{"compound": "niobium disulfide (NbS2)", "system": "neutral S vacancy (V_S) in a sheet, S-rich case, periodic cell with 36 atoms", "method": "DFT-PBE", "formation energy E_f [eV]": 1.54}
{"compound": "VCoSi", "space_group": "F-43m, #216", "system": "neutral vanadium antisite on the Si site, 24-site supercell, all Δμ = 0 relative to the elemental phases", "method": "MACE-MPA-0 (machine-learned potential)", "formation energy E_f [eV]": 3.10}
{"compound": "SnGeSi14", "space_group": "P-42m, #111", "system": "neutral Si vacancy (V_Si) (site 2 of 5), 32-site supercell, all Δμ = 0 relative to the elemental phases", "method": "PET-OMat-S (machine-learned potential)", "formation energy E_f [eV]": 2.98}
{"compound": "Ga2AlN2P", "space_group": "Cm, #8", "system": "neutral native P interstitial (P_i), 24-site supercell, all Δμ = 0 relative to the elemental phases", "method": "SevenNet-l3i5 (machine-learned potential)", "formation energy E_f [eV]": 2.15}
{"compound": "NbWSe3Te", "space_group": "P3m1", "system": "neutral Nb-on-Te antisite, 24-atom cell, from the pure elements", "method": "PBE+D3(BJ)", "formation energy E_f [eV]": 1.86}
{"compound": "WMoS2Se2", "space_group": "P-6m2, #187", "system": "neutral S vacancy (V_S), 24-atom supercell, -1.5% in-plane biaxial strain, (0001)-oriented in the ordered crystal's frame, pure-element reservoirs", "method": "MACE-MPA-0+D3(BJ) (machine-learned potential)", "formation energy E_f [eV]": 3.51}
{"compound": "ilmenite sodium niobate", "system": "neutral native O interstitial (O_i), 40-site supercell, all Δμ = 0 relative to the elemental phases", "method": "MACE-MPA-0 (machine-learned potential)", "formation energy E_f [eV]": 0.96}
{"compound": "Sc3InN4", "space_group": "Fmmm, #69", "system": "neutral In vacancy (V_In), 32-site supercell, all Δμ = 0 relative to the elemental phases", "method": "PET-OMat-S (machine-learned potential)", "formation energy E_f [eV]": 4.28}